Simulation summary

HSE06 gives Pb substituting for Sn in SnGe11 [C222] (1 in 4) an electronic DOS in a window of about ±0.4 eV centered on the Fermi energy of 0.015 states/eV per atom.

r2SCAN gives a Si substitutional on Ga (Si(Ga)) (site 2 of 3) in ordered Mg0.5Zn1.5LaGa2 [C222, No. 21] (1 of 12 replaced) an electronic DOS in a window of about ±0.4 eV centered on the Fermi energy of 0.303 states/eV per atom.

r2SCAN gives Zn2SiGeP4 [Pm] an electronic DOS in a window of about ±0.4 eV centered on the Fermi energy of 0.109 states/eV per atom.

r2SCAN+SOC predicts that a neutral vacant P site (Va(P)) in calcium platinum phosphide CaPtP [P-3m1, No. 164] (54-atom supercell) has an electronic DOS in a window of about ±0.4 eV centered on the Fermi energy of 0.459 states/eV per atom.

PBEsol predicts that In substituting for Si in Ni7Si [Fm-3m] (1 in 4) has an electronic DOS in a window of about ±0.4 eV centered on the Fermi energy of 1.310 states/eV per atom, a total spin magnetic moment of the cell of 9.738 μ_B and a largest atomic spin magnetic moment of 0.503 μ_B.

PBEsol gives a neutral vacant Ga site (Va(Ga)) (next to 6 Ga, 3 Nb and 3 Zr) in zirconium niobium gallium carbide Zr3NbGa2C2 [P3m1, No. 156] (32-atom supercell) an electronic DOS in a window of about ±0.4 eV centered on the Fermi energy of 0.476 states/eV per atom.

OFR2 gives a Zn substitutional on Ag (Zn(Ag)) in La5AgSn2 intermetallic [I4/mmm, No. 139] (1 of 4 replaced) an electronic DOS in a window of about ±0.4 eV centered on the Fermi energy of 1.089 states/eV per atom.

PBEsol predicts that a P substitutional on N (P(N)) in molybdenum nitride Mo3N2 [R-3m, No. 166] (1 of 14 replaced) has an electronic DOS in a window of about ±0.4 eV centered on the Fermi energy of 0.538 states/eV per atom.